Simulation summary

1. Li2CrO3 (C2/c, no. 15), (001) face, slab thickness = 4.7 Å: PBE+U largest atomic spin magnetic moment 2.042 Bohr magnetons
2. Pb4SnSeTe4 (R3m, no. 160): PET-OMAD-S (machine-learned potential) formation energy -0.38 eV atom⁻¹